Computed values

formula & space group & system & functional & remark & result \\
\hline
a free-standing (100) film of 2 cation layers cut from cubic (Fm-3m) ZrO2 & - & bare, held to its symmetry & r²SCAN+rVV10 & not checked against measurements; keeps its phase only while its symmetry is held & ⟨d_M–O⟩ for surface μ_2-O 2.10 Å; mean Bader charge of 2-coordinate oxygen at the surface -1.25 e \\
SiGe (F-43m) with Bi on 1.56% of the Si sites (3.7×10²⁰ cm⁻³) & - & ordered alloy, periodic array of neutral dopants, at the undoped r2SCAN lattice, no spin-orbit coupling & LAK on r²SCAN geometries & not checked against measurements; the mass is rough, as the band is strongly mixed & zone-folding-corrected Fermi velocity ratio v_F(doped)/v_F(undoped band) 0.93 \\
In-Ga-Zn oxide (amorphous, 2:3:1 metal atomic ratio) & - & O atom (of a hydroxyl; neighbours In at 2.18 Å (which has 6 O), In at 2.35 Å (6 O), In at 2.36 Å (6 O); H at 0.974 Å; 0.97 Å from the defect) at interstitial H (charge +1; as a hydroxyl; nearest metals In at 2.7 Å, In at 2.8 Å, In at 2.9 Å, In at 2.9 Å and In at 3.0 Å) & HSE06 on r²SCAN geometries & such values missed their lab check; a learned potential made the glass & ¹⁷O quadrupolar coupling constant C_Q -5.93 MHz; quadrupolar asymmetry parameter η_Q 0.86 \\
reaction Ir(MeCp)(chd)* → Ir(cyclo[CH2CHCHCHCHCH])(MeCp)* + H* on Ir(111) precovered with 7.4 O per nm² & - & 1.61 nm² cell, chd: 1,3-cyclohexadiene & harmonic transition-state theory on rev-vdW-DF2 & this method missed its lab check on clean surfaces' barriers; any barrier to entering the layer is left out; may be too fast, as any rise to the separated fragments isn't counted & log10(reaction probability per collision from the gas) at 300 °C, site blocking by the layer ignored 0.0 \\
bare (110) face of molybdenum & - & reaction MoCl5 → MoCl4* + Cl* at a full inhibitor layer of C6H6 (bound by C6H6 → C6H5* + ½ H2; 2.6 per nm²), 1.54 nm² supercell, gas pressure 10 Pa & transition-state theory on r²SCAN+rVV10 & not checked against measurements; an upper limit; other bonds change too; the adsorbed precursor is ionized, so this holds only at about one per cell; the inhibitors move aside, over an unknown barrier; with estimated vibrations & log10 of the net rate per site in s⁻¹ at 250 °C, for this reaction in the absence of competing ones 4.1; log10 of the net rate per site in s⁻¹ at 400 °C, for this reaction in the absence of competing ones 4.1; log10 of the net rate per site in s⁻¹ at 550 °C, for this reaction in the absence of competing ones 4.0 \\
reaction SiH3OCH(CH2N(CH3)2)(CH3)* → SiH2OCH(CH2N(CH3)2)(CH3)* + H* on Ni/Si-terminated NiSi(010) (axes b < a < c) & - & - & rev-vdW-DF2 & it probably has a faster way to split & d(Si–H) at the transition state for the bond being cleaved 2.06 Å; magnitude of the TS imaginary frequency with the slab atoms held fixed 369 cm⁻¹; transition-state net Bader charge of the adsorbate -0.27 e; ZPE correction to E_a,fwd -0.04 eV \\
In-Ga-Zn oxide (amorphous, 2:2:1 metal atomic ratio) & - & In atom (bonded to 6 O; 3.92 Å from the defect) at interstitial H (charge -1; as H on metal; nearest metals Zn at 1.9 Å, In at 1.9 Å, In at 2.1 Å, In at 3.2 Å and In at 3.3 Å) & LAK on r²SCAN geometries & such values missed their lab check, which had only other elements; a learned potential made the glass; usually not the lowest form at this charge & indium-115 quadrupolar coupling C_Q -218 MHz \\
fluorite-type scandium dihydride & Fm3̄m & geometry optimized at the r²SCAN level & r²SCAN + Boltzmann transport with a constant mean free path & not checked against measurements & orbital MR (B ⊥ I, Bλ = 100 T nm, three-axis average) 0.047 %; orbital MR (B ⊥ I, Bλ = 1000 T nm, three-axis average) 4.2 %; three-axis-averaged longitudinal orbital magnetoresistance at Bλ = 100 T·nm 0.057 %; three-axis-averaged longitudinal orbital magnetoresistance at Bλ = 1000 T·nm 4.9 % \\
H₂_ads + F_ads -> HF_ads + H_ads on Al₃Ta(110) (Al-terminated) & - & - & r²SCAN+rVV10//rev-vdW-DF2 & not checked against measurements & energy of reaction with all species adsorbed separately 1.54 eV \\
Mg and Si co-doped wurtzite AlN (8.33% and 8.33% of cation sites, respectively) & - & (0001) film, equibiaxial strain 0%, one SQS realization (Al₄₀Mg₄Si₄N₄₈), single polarization domain & DFT-LDA & the same calculation in r2SCAN+rVV10 missed its lab check & piezoelectric modulus d33,f of a laterally clamped film along the surface normal 4.68 pm/V \\
InMe3 adsorbed on diamond(100)-(2×1), with one H on each dimer atom & - & intact molecule, surface coverage 0.99 nm^-2 & ωB97M-V//r²SCAN+rVV10 & not checked against measurements & E_ads (negative for stable adsorption) -0.58 eV \\
an adlayer of Al(CH3) on Ru(10-11) & - & 0.93 nm² cell & optB88-vdW//rev-vdW-DF2 & not checked against measurements & mean energy of formation per adsorbate from Al(s), CH₄(g) and H₂(g) at 1.1 per nm² -1.58 eV; mean energy of formation per adsorbate from Al(s), CH₄(g) and H₂(g) at 2.2 per nm² -1.60 eV; mean energy of formation per adsorbate from Al(s), CH₄(g) and H₂(g) at 5.4 per nm² -1.60 eV; mean energy of formation per adsorbate from Al(s), CH₄(g) and H₂(g) at 6.5 per nm² -1.57 eV; mean energy of formation per adsorbate from Al(s), CH₄(g) and H₂(g) at 7.6 per nm² -1.50 eV; mean energy of formation per adsorbate from Al(s), CH₄(g) and H₂(g) at 8.6 per nm² -1.43 eV \\